We ran r2SCAN+rVV10 on SiHCl3 adsorbed on the clean Ni(111) surface (non-dissociative adsorption, θ = 1.20 nm⁻²) (remark: at best metastable, as a reacted form is lower in r2SCAN+rVV10) and found that its shortest non-bonded adsorbate Cl to surface Ni distance is 3.07 Å, its largest change in Si–Cl bond distance upon adsorption is 0.004 Å and its largest change in Si–H bond distance upon adsorption is 0.000 Å.